DFT results

* HgZnSSe (P3m1): DFT-PBEsol calculated band gap 0.21 eV
* Ru4Ge3C (No. 146): DFT-HSE06 (remark: doubtful: the step to a band edge, which was taken from another method's bands, may not hold here) calculated band gap 0.51 eV
* GeSi3O8 (No. 71), (010)-plane biaxial strain: +1.5%: HSE06@PBE calculated band gap 5.40 eV
* Ti2CN (No. 166), (0001) biaxial strain, ε∥ = -3%, ε⊥ = 0: DFT-PBE calculated band gap 0.00 eV
* PbSnSTe (C2/m), +0.5% uniaxial strain along [010]: DFT-PBE (remark: doubtful: the gap is so narrow that the bands may be crossed or inverted) calculated band gap 0.14 eV
* HfTi2N3 (No. 164), (11-20)-plane biaxial strain: +1.6%: optB88-vdW calculated band gap 0.00 eV
* AlB2N3 (No. 12): LAK calculated band gap 3.60 eV
* Li2RhIn (F-43m): DFT-PBE calculated band gap 0.00 eV
* Al5P2As3 (No. 160): PBEsol+D3 calculated band gap 1.22 eV
* rhenium(VI) chloride (No. 148), -3% uniaxial strain parallel to [0001]: DFT (LDA) calculated band gap 0.00 eV
* ZnGeNAs (No. 156), at 7.5 GPa: DFT-PBEsol calculated band gap 0.00 eV
* MgCdS2 (R-3m), -1.5% biaxial strain in the (0001) plane: DFT (LDA) calculated band gap 1.13 eV